Compound; Symmetry; System; Functional; Remark; Result
Lu2Co3NiSi4; Ibam; Ibam order with 25% unlike pairs; DFT-r2SCAN; -; V/N 14.0 Å³/atom
Si3Ge6C; R3m; -; PET-OMAD-S (machine-learned potential); -; bulk elastic modulus 81 GPa
Sr4SO3; P-43m; -; DFT-r2SCAN; doubtful; directionally averaged hole effective mass (harmonic mean) 3.364 m0
SrPb2N2; P-3m1; -; DFT-PBEsol; -; "polycrystalline shear modulus in the Voigt-Reuss-Hill approximation 29.19 GPa; Hill-averaged Young's modulus 72.30 GPa; elastic modulus C11 134.3 GPa; elastic modulus C12 42.78 GPa; elastic modulus C13 19.04 GPa"
SnAg2Ca3; P4/mmm; -; DFT-PBEsol; without LO-TO splitting; maximum zone-center phonon frequency (no LO-TO splitting) 188 cm-1
Pt2SnZrSe8; P1; -2% (001) biaxial strain; r2SCANh; -; computed Eg 1.03 eV
MnCdS2; Cm; -; DFT-r2SCAN; -; conduction-band effective mass 0.24 m0
Hf5Se3S; Cm; in the Ti5Se3S lattice; DFT-PBEsol; -; N(E) within ~0.2 eV of EF 0.459 states/eV per atom